Calculated properties

(1 1 0) Mn2PtPd surface (#47), 8.9 Å film by PBEsol (remark: not the ground state) -> average nearest-neighbor distance 2.612 angstrom, z_max − z_min of the slab's atomic positions 6.794 angstrom, shortest nearest-neighbor distance 2.558 angstrom